1. ZrNb2Ge (Cmcm): DFT (r2SCAN) density of states at the Fermi level 0.53 per eV per atom